Computed values

Compound; System; Functional; Remark; Result
surface reaction CH2C(O)CC(C)O_ads → CH2C(C)O_ads + CCO_ads over Mo(110); -; rev-vdW-DF2; this method missed its lab check; intrinsic activation energy of the surface step, from the adsorbed reactant 0.64 eV
dissociation of adsorbed CCHC to adsorbed CHC and C on the Rh(111) surface with atomic oxygen preadsorbed at a coverage of 13.9 nm⁻²; 1.01 nm² surface supercell; rev-vdW-DF2; "this method missed its lab check on clean surfaces' barriers; the surface itself rearranges; the layer rearranges into a higher form than its reference, and a lower one may exist; an adsorbed state may be short-lived; the saddle has no imaginary mode on a rigid slab; the barrier may be too low, as DFT didn't follow the whole path"; intrinsic activation energy of the surface step, from the adsorbed reactant 2.24 eV
RuCl2(CO)2(ads) → RuCl2(CO)(ads) + CO(ads) on O-covered Ru(0001), initial O coverage 9.8 atoms nm⁻²; 1.02 nm² surface supercell; RPBE//rev-vdW-DF2; the barrier may be too high, as the path starts above the reactants' lowest state; "intrinsic activation energy of the surface step, from the adsorbed reactant 0.98 eV; transition-state destabilization relative to the clean surface, both energies referenced to the gas (positive = less stable) 3.00 eV"
dissociation of cyclo[CH2CH2CH2CHCH]* into cyclo[CH2CH2CHCHCH]* and H* on the Ru/Si-terminated (110) slab of CsCl-type RuSi; -; rev-vdW-DF2; this method missed its lab check; "intrinsic activation energy of the surface step, from the adsorbed reactant 0.95 eV; apparent activation barrier, referenced to the gas-phase reactant -0.11 eV"
CH3C(CH2)CH3* → CH3C(CH2)CH2* + H* on Al/Sc-terminated Al3Sc(111); -; r²SCAN+rVV10//rev-vdW-DF2; the same calculation in rev-vdW-DF2 missed its lab check; "intrinsic activation energy of the surface step, from the adsorbed reactant 0.52 eV; apparent activation barrier, referenced to the gas-phase reactant -0.16 eV"
CCF2* → CCF* + F* on Ir(111); -; rev-vdW-DF2; this method missed its lab check; intrinsic activation energy of the surface step, from the adsorbed reactant 0.89 eV
the reaction C2H5* → CH3CH* + H* on Al/Co-terminated CoAl(110); -; optB88-vdW//rev-vdW-DF2; the same calculation in rev-vdW-DF2 missed its lab check; intrinsic activation energy of the surface step, from the adsorbed reactant 0.30 eV